DFT results

* clean ruthenium (0001) versus OH-terminated amorphous SiO2 (4.1 OH/nm²), initial uptake of RuO4 after the inhibitor 1,2,4-triazole (100 Pa; a full layer wherever it stays), precursor at 10 Pa: transition-state theory on r2SCAN+rVV10 (no better than guessing on published processes) (remark: this method missed its lab check on sticking probabilities; first steps on ideal surfaces, not a film's selectivity; one patch of a glass that a learned potential made; the limits are for a further step that takes 1 s or no time; the slab has a lower form; this approach missed its lab check on selectivity; uptake on Ru(0001) may be too high) lower bound on the base-10 logarithm of the uptake rate on Ru(0001) relative to SiO2 at 150 °C 11.3, lower bound on the base-10 logarithm of the uptake rate on Ru(0001) relative to SiO2 at 250 °C 10.0, lower bound on the base-10 logarithm of the uptake rate on Ru(0001) relative to SiO2 at 350 °C 9.1, upper limit of log10(R_Ru(0001)/R_SiO2) for uptake at 150 °C 23.4, upper limit of log10(R_Ru(0001)/R_SiO2) for uptake at 250 °C 22.0, upper limit of log10(R_Ru(0001)/R_SiO2) for uptake at 350 °C 21.1